First-principles data

Compound & Space group & Case & Functional & Remark & Total spin magnetic moment of the cell [Bohr magnetons] & Highest spin magnetic moment among all atomic sites [Bohr magnetons] \\
\hline
MnLiCs$_2$H$_6$ & P$\bar{3}$m1, No. 164 & O dopant on a H site (OH), 5.56% O & TASK & - & 9.001 & 3.719 \\
Cd$_2$MgS$_2$Se & Imm2, No. 44 & Bi dopant on a Se site (BiSe), 1 in 5 & DFT (LDA) & - & 0.978 & 0.250 \\
SnScMgN$_3$ & Cc, No. 9 & C dopant on a N site (CN) (next to 1 Mg, 2 Sc and 1 Sn), 1 in 24 & DFT (r2SCAN) & - & 1 & 0.514 \\
V$_2$CsS$_2$O & P4/mmm, No. 123 & Mn dopant on a vanadium site (Mn$_\text{V}$), 1 in 8 & hybrid DFT (HSE06) & - & 2 & 4.170 \\
GaCuBr$_4$ & I$\bar{4}$, No. 82 & neutral vacant Br site (VBr), 30-atom cell & DFT (LDA) & - & 1 & 0.226 \\
B20 ruthenium monosilicide & - & Se dopant on a Ru site (SeRu), 1 in 16 & r2SCAN+rVV10 & - & 2 & 0.224 \\
Zn$_7$CdS$_6$Te$_2$ & P3m1, No. 156 & I dopant on a Te site (ITe) (site 1 of 2), 25% I & BLYP+U & doubtful & 0.475 & 0.118 \\
K4Ru2OCl10 & I4/mmm & Te substituting for Cl (1-fold site), 1 in 20 & DFT (PBEsol) & doubtful: it relaxed to a cell whose proportions differ from the given one's by over 8% & 1 & 0.409 \\
SnHfS$_4$ & P$\bar{3}$m1, No. 164 & Al dopant on a Sn site (AlSn), 25% Al & rev-vdW-DF2 & doubtful & 0.470 & 0.140 \\
Ba2InSbO6 & Fm-3m & Hg substituting for In, 1 in 4 & DFT (LDA) & doubtful: a missing or small moment may come from starting with too little spin, or none & 0.000 & 0.000 \\
Al$_3$Ga$_3$ScN$_7$ & Cm, No. 8 & Cd dopant on an Al site (CdAl) (site 2 of 3), 1 in 9 & DFT (LDA) & - & 0.999 & 0.232 \\
Zr$_3$S$_2$Se$_4$ & P3m1, No. 156 & Sb dopant on a Se site (SbSe) (site 4 of 4), 1 in 16 & TASK & doubtful: the moment doesn't fit the electron count, so bands are partly filled on this k-mesh & 0.585 & 0.145 \\